Computed values

Compound	System	Theory	Remark	Change in initial-state Mo 3d binding energy caused by the defect at one atom 3.4 Å from its centre [eV]	Change in initial-state O 1s binding energy caused by the defect at one atom 3.7 Å from its centre [eV]	Change in initial-state O 1s binding energy caused by the defect at one atom 3.9 Å from its centre [eV]	Change in initial-state Al 2p binding energy caused by the defect at one atom 3.9 Å from its centre [eV]
amorphous Al$_2$O$_3$ layer between (110)-oriented molybdenum electrodes with an additional 6.2 oxygen atoms per square nanometre	Si on Mo's site (0.3 Å into the electrode from the electrode's outer plane; nearest its centre are Si at 0.0 Å, Mo at 2.5 Å and Mo at 2.6 Å) in a stack	PBEsol on r2SCAN geometries	atoms' shifts narrowly missed their lab check; one small model of the interface; the stack has a lower, rebuilt form	-0.04	-0.25	0.05	-0.32